First-principles data

(2,4-dimethylpentadienyl)(ethylcyclopentadienyl)ruthenium adsorbed on a full inhibitor layer of acetic acid (bound by AcOH + OH* → C2H3O2* + H2O; 3.4 per nm²), less one molecule per cell, on amorphous SiO2 surface bearing 4.1 OH groups per nm² (1.45 nm² supercell) was studied in transition-state theory on ωB97M-V//r²SCAN+rVV10 (remark: not checked against measurements; one patch of a glass that a learned potential made; the slab has a lower form; with estimated vibrations), where its Arrhenius desorption activation energy of the intact molecule at 250 °C equals 0.77 eV, its log10 of the rate coefficient for molecular desorption in s⁻¹ at 150 °C equals 9.7, its log10 of the rate coefficient for molecular desorption in s⁻¹ at 250 °C equals 11.4 and its log10 of the rate coefficient for molecular desorption in s⁻¹ at 350 °C equals 12.6.